Task: estimate the r²SCAN with semicore states result for an O atom (bonded to 1 In, 2 Ga and 1 Zn at 1.87 to 2.32 Å) in In-Ga-Zn oxide (amorphous, 2:3:1 metal atomic ratio) (quenched, defect-free, sample ID 3) (remark: such values missed their lab check; a learned potential made the glass).
Answer: ¹⁷O quadrupolar coupling constant C_Q 2.63 MHz

Q: What does HISS give for an O vacancy with added N near the interface of La-doped HfO₂/SiO₂ on Si(001) (0.2 Å into amorphous HfO₂ from interface 2, the first SiO₂/HfO₂ interface) (remark: one site in one model; includes a wider rearrangement of the stack; a lower structure may be missing; not checked against measurements)?
A: The energy of passivation with N₂ molecules as the source or sink of atoms (E_F midway between the Si VBM and CBM, negative if exothermic) is 1.12 eV and the ΔE_rxn for passivation (NH₃ in, 3/2 H₂ out, E_F at Si midgap, neg. = exothermic) is 2.35 eV.

Q: What does r²SCAN+rVV10 give for the band of the bend of OH bonded to Si (mixed with the Si-O stretch of OH bonded to Si; motion of the slab's own bonds; one mode per cell) at the reacting site before the step O-H* + RuCp2 → O-Ru(C5H5)* + CpH on hydroxylated (101) face of α-cristobalite SiO₂ with 4.9 OH nm⁻² present as single silanols (slab model with a cell area of 1.6 nm²) (remark: such values missed their lab check in r2SCAN+rVV10)?
A: The harmonic vibrational frequency is 983 cm-1.

Q: What does HSE give for a P vacancy near the HfO₂/In-terminated InP(001) interface (8.0 Å deep in InP, measured from interface 1 (upper cation-terminated (001) face of InP against HfO₂), 4 In neighbours) (remark: one site in one model; shallow levels aren't counted)?
A: The stable charge state q at E_F = E_V (InP) is 3 e and the most stable defect charge when the Fermi energy is at the bottom of the InP conduction band is -1 e.

Task: estimate the r²SCAN with a full core hole result for an O atom (of a hydroxyl; neighbours In at 2.19 Å (which has 6 O), In at 2.22 Å (6 O), In at 2.25 Å (6 O); H at 1.012 Å; 1.01 Å from the defect) at interstitial H (charge +1; as a hydroxyl; nearest metals In at 2.6 Å, In at 2.7 Å, In at 2.8 Å, In at 2.9 Å and In at 3.0 Å) in non-crystalline In-Zn oxide of metal composition In:Zn = 2:1 (broadening of 1 eV, energy axis shifted so the ZnO peak matches experiment) (remark: such values missed their lab check; a learned potential made the glass).
Answer: O K-edge onset energy (σ = 0.25 Mb) 533.21 eV, centre of gravity of the oxygen K-edge X-ray absorption spectrum over 528–548 eV 539.61 eV, energy of the 1st of 2 peaks in the oxygen K-edge X-ray absorption spectrum 534.9 eV and position of the 2nd of 2 oxygen K-edge absorption peaks 539.0 eV

Task: estimate the ωB97M-V//r²SCAN+rVV10 result for the reaction Si2H6(g) → SiH3* + SiH3* (dissociative adsorption; SiH3 goes to the Ga atom and SiH3 to the As atom) at two bonded surface atoms (bare Ga and bare As) on clean (111)A surface of GaAs with 2×2 reconstruction (1.66 nm² simulation cell) (remark: not checked against measurements).
Answer: E_ads before reaction (negative = bound) -0.48 eV and reaction energy ΔE, separated reactants → product -0.39 eV

Q: What does HSE give for H interstitial in amorphous Al-Sn-Zn-O (Al:Sn:Zn = 1:2:4) (remark: a learned potential made the glass; not checked against measurements; the RPA puts such levels lower in energy)?
A: The σ[ε(+1/-1)] over sites (q = -1: hydride only) is 0.25 eV.

Task: estimate the RPBE on rescaled rev-vdW-DF2 geometries result for outward migration of oxygen at the Ni/Si-terminated (010) surface of NiSi (cell convention b < a < c, the least tightly bound atom in a 5.2 O/nm² overlayer (3 per cell), the others kept adsorbed, most stable site with 2.15 Å ≤ d ≤ 4.3 Å → most stable site with d ≤ 2.15 Å, d the depth) (remark: not checked against measurements; metastable, as a structure with a displaced host atom lies lower; a whole plane shifted sideways, so it may depend on the slab's size; the saddle leads to a state with a displaced host atom; not the effective barrier, as the route passes a lower minimum that would trap the atom).
Answer: transition-state energy relative to the initial state, excluding zero-point energy 0.47 eV

Task: estimate the PBEsol ΔSCF on r²SCAN+rVV10 geometries result for a Cl atom (bonded to 2 Ga of the surface) of reacted Cl2 (split into Cl (on O) and Cl (on Ga)) on β-Ga₂O₃ (010) surface without adsorbates (areal coverage of 0.73 per square nanometer) (remark: not checked against measurements; the surface is metastable, as it has a lower form; other products may be lower).
Answer: ΔBE(Cl 2p3/2) vs. Cl bonded to Cl in Cl₂(g) -2.42 eV

Task: estimate the B3LYP-D4/C-PCM result for the aqueous cleavage of the Si-O bond of Si(OH)3-OC(O)CH3 (a cluster model of deposited SiO2) by F⁻ (3 further explicit waters, etchant at 1 mol/L, associative path) (remark: this method missed its lab check).
Answer: Gibbs free energy increase at 25 °C between the two points that define the ωB97M-V barrier 34.1 kJ mol⁻¹

Task: estimate the r²SCAN on HSE06 geometries result for Ge on Y's site next to Si on Y's site in cubic Y2O3 [Ia-3] (charge +1, spin 1/2, on the Y site with 6 O at a mean 2.28 Å and the Y site with 6 O at a mean 2.28 Å, about C1 symmetry, nucleus: Si with 4 O at 1.66 to 1.69 Å, part of the defect, 3.97 Å from the atom with the most spin) (remark: this charge is never the stable one).
Answer: atomic spin population (Voronoi partitioning) 0.001 electrons

Q: What does r²SCAN on HSE06 geometries give for a defect pair of a S-for-O substitution and a La-for-Hf substitution (SO–LaHf) in m-hafnium oxide (charge 0, spin 1/2, on the O site with 3 Hf at a mean 2.08 Å, about C1 symmetry, nucleus: Hf with 6 O at 2.04 to 2.24 Å and 1 S at 2.45 Å, 2.45 Å from the atom with the most spin) (remark: this charge is never the stable one)?
A: The atomic spin population (Voronoi partitioning) is 0.011 electrons.

Q: What does r²SCAN + T-matrix and Boltzmann transport give for interstitial Cu in diamond cubic Si [Fd-3m] (neutral, 1 unpaired electron) (remark: this method missed its lab check; leaves out scattering by the defect's spin or reorientation; sensitive to a small gap between the defect's levels)?
A: The phonon thermal conductivity at 300 K and a defect density of 1 × 10¹⁷ cm⁻³ is 163 W/(m K), the lattice thermal conductivity κ_L (300 K, 1e18 defects/cm³) is 157 W/(m K), the lattice thermal conductivity at 300 K for a defect concentration of 1 × 10¹⁹ cm⁻³ is 136 W/(m K), the lattice thermal conductivity at 300 K for a defect concentration of 1 × 10²⁰ cm⁻³ is 80.1 W/(m K) and the κ_ph (T = 300 K, n_def = 1 × 10²¹ cm⁻³) is 28.2 W/(m K).

Q: What does r²SCAN give for an H atom (neighbours Zn at 1.75 Å (which has 3 O), In at 1.88 Å (4 O); nearest O at 2.65 and 2.68 Å) at an O vacancy holding one H (charge 0; as H on metal; the missing O was bonded to 2 In and 1 Zn; nearest metals In at 2.0 Å, Zn at 2.1 Å, In at 2.6 Å, Ga at 3.2 Å and Ga at 3.3 Å) in non-crystalline InGaZnO₄ formed by cooling at 270 kelvin per picosecond (remark: not checked against measurements; a learned potential made the glass; it may ionize in a larger cell; this form is never the stable one in HSE06)?
A: The Fermi contact term of the ¹H hyperfine interaction is 13.7 MHz, the principal ¹H hyperfine coupling constant of least magnitude is 12.4 MHz, the intermediate-magnitude principal value of the ¹H hyperfine tensor is 12.6 MHz and the principal ¹H hyperfine coupling constant of greatest magnitude is 16.2 MHz.

Task: estimate the HSE result for Ca on Al's site in Al4Sb3As [P-43m] (an ordered alloy) (remark: not converged with the cell's size; spin-orbit coupling matters here, and is left out; not checked against measurements).
Answer: E(0/−) - E_VBM 0.18 eV and E_CBM - E(0/−) 1.25 eV

Q: What does collision-limit rate theory on CCSD(T)//ωB97X-D3(BJ) give for the gas-phase ligand exchange TaH3Br2 + AlH3 → TaH4Br + AlH2Br (remark: not checked against measurements; no saddle was found, and the real rate may be far lower; the pair may be trapped as a complex)?
A: The upper-bound log₁₀[k_∞(100 °C)/(cm³ molec⁻¹ s⁻¹)] is -16.2, the upper-bound log₁₀[k_∞(200 °C)/(cm³ molec⁻¹ s⁻¹)] is -14.5, the upper-bound log₁₀[k_∞(300 °C)/(cm³ molec⁻¹ s⁻¹)] is -13.4 and the upper-bound log₁₀[k_∞(400 °C)/(cm³ molec⁻¹ s⁻¹)] is -12.6.